{"compound": "Cu₂BaGe₂", "space_group": "No. 129", "method": "r2SCAN meta-GGA", "reflectance dip wavelength [nm]": 460, "reflectance R(λ_dip) [%]": 29}
{"compound": "Zn₄Cu₃MgLa₂", "space_group": "No. 115", "method": "r2SCAN meta-GGA", "reflectance dip wavelength [nm]": 390, "reflectance R(λ_dip) [%]": 45}
{"compound": "Au₄Ag₂CaGe", "space_group": "No. 166", "method": "r2SCAN meta-GGA", "reflectance dip wavelength [nm]": 520, "reflectance R(λ_dip) [%]": 66}
{"compound": "ZnMo₂Ti₃", "space_group": "No. 65", "method": "r2SCAN meta-GGA", "reflectance dip wavelength [nm]": 400, "reflectance R(λ_dip) [%]": 51}
{"compound": "SnInNi₂", "space_group": "No. 25", "method": "r2SCAN meta-GGA", "reflectance dip wavelength [nm]": 430, "reflectance R(λ_dip) [%]": 37}
{"compound": "Sc2CoZn", "space_group": "P4/mmm", "method": "r2SCAN meta-GGA", "reflectance dip wavelength [nm]": 410, "reflectance R(λ_dip) [%]": 41}
{"compound": "CaScP", "space_group": "I4/mmm", "method": "r2SCAN meta-GGA", "reflectance dip wavelength [nm]": 570, "reflectance R(λ_dip) [%]": 21}
{"compound": "YZn2Al3", "space_group": "C2/m", "method": "r2SCAN meta-GGA", "reflectance dip wavelength [nm]": 630, "reflectance R(λ_dip) [%]": 65}
{"compound": "Al₄Zn₄Ba₃", "space_group": "No. 217", "method": "r2SCAN meta-GGA", "reflectance dip wavelength [nm]": 660, "reflectance R(λ_dip) [%]": 51}
{"compound": "SrAu6Sn2", "space_group": "P4/mmm", "method": "r2SCAN meta-GGA", "reflectance dip wavelength [nm]": 660, "reflectance R(λ_dip) [%]": 56}
{"compound": "InZn₂Ca₂", "space_group": "No. 65", "method": "r2SCAN meta-GGA", "reflectance dip wavelength [nm]": 460, "reflectance R(λ_dip) [%]": 44}
{"compound": "Chevrel phase Mo₆HoS₈", "method": "r2SCAN meta-GGA", "reflectance dip wavelength [nm]": 460, "reflectance R(λ_dip) [%]": 39}